Simulation summary

Crystal & Space group & System & Method & Remark & Result & experiment \\
\hline
Li2TaNbO6 & I4mm & - & SevenNet-0 (machine-learned potential) & - & atomic volume 12.9 Å^3/atom & - \\
Ge3C & R3m & (11-20) surface, 7.2 Å film & r²SCAN & - & electron affinity 4.36 eV & - \\
CuBiSCl$_{2}$(100) slab & Cmcm & 8.0 Å film & HSEsol & - & electron affinity 4.39 eV & - \\
AgGaSeTe & P3m1 & - & LDA & - & N(E) within ~0.2 eV of E$_{F}$ 0.373 states/eV per atom; Fermi velocity averaged over the Fermi surface 6.508 10⁵ m/s & - \\
SrNi2As2 & I4/mmm & (101) surface, 7.7 Å film & GGA-PBE & - & N(E) within ~0.2 eV of E$_{F}$ 0.569 states/eV per atom & - \\
zinc-blende GaAs & F-43m & (110) surface, 4.1 Å film & PBEsol+D3(BJ)+SOC & - & electron affinity 3.79 eV & electron affinity 4.07 eV (single crystal, (110) face, photoelectric threshold minus gap) \\
Fe$_{3}$MnPtNi(110) slab & P4mm & 7.2 Å film & r²SCAN & doubtful & work function Φ 4.65 eV & - \\
Si$_{5}$C$_{7}$ & P1 & - & LDA & - & directionally averaged hole effective mass (harmonic mean) 0.362 m0; ΔH$_{mix}$ from the P43212 end members Si and C 136 meV per atom & - \\
zinc blende TaC & - & boron incorporated on the carbon sublattice, 1 in 16 & GGA-PBE & - & a 4.839 Å; average distance from the dopant site to its 4 nearest neighbors 2.154 Å; volume change per atom 0.632 % & - \\
In$_{5}$GaPSb$_{2}$As$_{3}$ & Cm & - & revPBE & - & calculated band gap E$_{g}$ 0.00 eV & - \\
Al$_{3}$PSb$_{2}$ & Imm2 & - & GGA-PBEsol & - & atomic volume 26.0 Å^3/atom & - \\
stannite Cu$_{2}$ZnSnS$_{4}$ & - & neutral copper monovacancy, 32-atom cell, from the pure elements & PET-OMat-S+D3(BJ) (machine-learned potential) & - & formation energy 0.58 eV & - \\